First-principles data

Crystal & Case & Theory & Remark & Result \\
\hline
SiMe3(NHSiMe3) adsorbed on α-quartz SiO2(0001) with 9.7 geminal silanols per nm² & coverage 0.70 × 10¹⁴ cm⁻², molecular state & HSE06-D3//r²SCAN+rVV10 & the same calculation in r2SCAN+rVV10 missed its lab check & adsorption energy (negative if bound) -0.80 eV \\
(2,4-dimethylpentadienyl)(ethylcyclopentadienyl)ruthenium adsorbed on bare RuO2(110) & coverage 0.85 per nm², intact & r²SCAN+rVV10 & this method missed its lab check; the slab's magnetism is unchecked; the slab's magnetism is probably much exaggerated & adsorption energy (negative if bound) -1.95 eV \\
atomic H adsorbed on amorphous Al2O3 with 7.2 F per nm² & at an adsorbate coverage of 0.90 per square nanometre & rev-vdW-DF2//r²SCAN+rVV10 & not checked against measurements; one small patch, and a learned potential made the glass; the surface is metastable, as it has a lower form & adsorption energy (negative if bound) -1.00 eV; adsorption energy (against half a free H2 molecule) 1.43 eV \\
SiMe3(NHSiMe3) adsorbed on Si(100)-(2×1), with one H on each dimer atom & coverage 0.85 × 10¹⁴ cm⁻², molecular state & RPBE-D3//r²SCAN+rVV10 & not checked against measurements & adsorption energy (negative if bound) -0.49 eV \\
CH3NC(CH3)NCH2 adsorbed on the Al/Sc-terminated Al3Sc(111) surface & - & RPBE//rev-vdW-DF2 & the same calculation in rev-vdW-DF2 missed its lab check & adsorption energy (negative if bound) -1.70 eV; formation energy (against CH4(g), NH3(g) and H2(g)) 5.08 eV \\
GaMe3 adsorbed on amorphous HfO2 with 6.7 OH per nm² & coverage 0.84 × 10¹⁴ cm⁻², molecular state & ωB97M-V//r²SCAN+rVV10 & not checked against measurements; one small patch, and a learned potential made the glass & adsorption energy (negative if bound) -1.12 eV \\
Ru(C6H6)(chd) adsorbed on Ru(10-11) & chd: 1,3-cyclohexadiene & RPBE//rev-vdW-DF2 & the same calculation in rev-vdW-DF2 missed its lab check & adsorption energy (negative if bound) -0.14 eV; formation energy (against Ru(s), CH4(g) and H2(g)) 15.19 eV \\
atomic Cl adsorbed on Al-terminated γ-TiAl(110) & - & optB88-vdW//rev-vdW-DF2 & the same calculation in rev-vdW-DF2 missed its lab check & adsorption energy (negative if bound) -3.61 eV; formation energy (against HCl(g) and H2(g)) -1.41 eV \\